{"compound": "cubic ZrAu2Ga", "space_group": "Fm-3m", "system": "substitutional copper on the gold site, 1 in 16", "method": "DFT-HSE06", "substitution energy E_sub [eV]": 0.4}
{"compound": "trigonal RbKCd2As2 (11-20)", "space_group": "P-3m1", "system": "11.3 Å film", "method": "mBEEF", "ionization potential [eV]": 4.2}
{"compound": "monoclinic Ag5Al7", "space_group": "Pm", "system": "substitutional gold on the silver site (site 1 of 4), 1 in 10", "method": "rev-vdW-DF2", "remark": "doubtful: it includes the strain energy of another functional's geometry", "substitution energy E_sub [eV]": -0.6}
{"compound": "monoclinic IrPtGe2 (001)", "space_group": "P21/m", "system": "18.6 Å film", "method": "DFT-PBEsol", "calculated bandgap [eV]": 0.0}
{"compound": "Ti2Zr2MoC5", "space_group": "R3m", "system": "neutral C vacancy (site 5 of 5), 40-atom cell, from the pure elements", "method": "DFT-HSE06", "remark": "doubtful: it includes the strain energy of another functional's geometry", "E_form [eV]": -0.1}
{"compound": "rhombohedral Zr2Ta3Fe", "space_group": "R-3m", "method": "DFT-HSE06", "N(E) within ~0.4 eV of EF [states/eV per atom]": 0.560}
{"compound": "Np2TaRh9", "space_group": "P-3m1", "method": "HISS", "remark": "doubtful: the cell isn't fully relaxed", "magnetization M [μB/atom]": 0.5}
{"compound": "Ca2MgPAs", "space_group": "Cmc21", "method": "DFT-PBEsol", "electron effective mass [m0]": 0.34}
{"compound": "trigonal ScCuSe2", "space_group": "P3m1", "system": "substitutional antimony on the selenium site (3-fold site), 1 in 18", "method": "DFT-HSE06", "calculated maximum bandgap in the neighbourhood of the Fermi energy [eV]": 0.997, "calculated HOMO-LUMO energy gap ΔEHL [eV]": 0.000}
{"compound": "beta-silicon nitride", "system": "substitutional niobium on the silicon site, 8.33% Nb", "method": "r²SCAN-L", "remark": "doubtful: differences from other cells or methods may come from unequal k-meshes, smearings or other settings", "largest local magnetic moment (spin contribution) [Bohr magnetons]": 0.690}
{"compound": "cubic In3Se4", "space_group": "Fd-3m", "experiment": "In3Se4 (phase not stated): optical gap 0.55 eV (approximate, self-doped n-type)", "method": "rSCAN", "calculated bandgap [eV]": 0.0}
{"compound": "tetragonal Pt6AuIn", "space_group": "P4/mmm", "system": "substitutional gallium on the platinum site (next to 4 Au and 8 Pt), 1 in 24", "method": "DFT-PBEsol", "N(E) within ~0.4 eV of EF [states/eV per atom]": 0.831}
{"compound": "rhombohedral Ga5N2As2Sb (11-20)", "space_group": "R3m", "system": "7.4 Å film", "method": "WC", "E_vac − E_CBM [eV]": 3.7}
{"compound": "La2NiPtO6", "space_group": "P21/c", "method": "HISS", "calculated maximum bandgap in the neighbourhood of the Fermi energy [eV]": 4.417, "calculated HOMO-LUMO energy gap ΔEHL [eV]": 4.417, "largest local magnetic moment (spin contribution) [Bohr magnetons]": 1.752}
{"compound": "orthorhombic dinickel silicide (Ni2Si)", "space_group": "Pmmn", "system": "(010) facet, 7.5 Å film", "method": "DFT-HSE06", "remark": "doubtful: it includes the strain energy of another functional's geometry", "surface formation energy [J/m2]": 2.1}
{"compound": "tetragonal Pb3Sn2S4Se (100)", "space_group": "I4mm", "system": "6.2 Å film", "method": "DFT-HSE06", "remark": "doubtful: the cells may differ in a second way, such as a distortion that only some of them made, so their differences needn't come from the stated change", "ionization potential [eV]": 4.5}
{"compound": "TiRhPtZn", "space_group": "I-4m2", "method": "MACE-MPA-0 (machine-learned potential)", "c44 [GPa]": 90.19, "νH": 0.324}
{"compound": "AsP3", "space_group": "Cm", "system": "Sn substituting for As, 1 in 12", "method": "optB88-vdW", "remark": "doubtful: it includes the strain energy of another functional's geometry", "substitution energy E_sub [eV]": 0.2}
{"compound": "tetragonal K2Na2OBr2", "space_group": "I4/mmm", "method": "MACE-MPA-0 (machine-learned potential)", "mean atomic volume [A^3/atom]": 29}
{"compound": "In6GaSb7", "space_group": "P1", "method": "DFT (LDA)", "calculated HOMO-LUMO energy gap ΔEHL [eV]": 0.018}
{"compound": "MoSi7C8", "space_group": "I-4m2", "method": "DFT-r2SCAN", "cell length a [Å]": 6.258, "c [Å]": 8.848}
{"compound": "Ti2Fe3As2", "space_group": "R3m", "system": "Y substituting for Ti (13-fold site), 7.14% Y", "method": "AM05", "calculated maximum bandgap in the neighbourhood of the Fermi energy [eV]": 0.560, "calculated HOMO-LUMO energy gap ΔEHL [eV]": 0.000}
{"compound": "tetragonal Ru2Rh3CoAl6", "space_group": "I4/mmm", "system": "neutral antisite ruthenium on the aluminum sublattice (next to 4 Rh and 4 Ru), 24-atom cell", "method": "HSE12s", "N(E) within ~0.4 eV of EF [states/eV per atom]": 0.228, "spin polarization around the Fermi energy [%]": -0.02, "largest local magnetic moment (spin contribution) [Bohr magnetons]": 1.968}
{"compound": "rhombohedral Sc2Zr3Zn2", "space_group": "R3m", "system": "neutral zinc vacancy defect (next to 6 Sc, 3 Zn and 2 Zr), 28-atom cell", "method": "DFT-HSE06", "N(E) within ~0.4 eV of EF [states/eV per atom]": 0.583}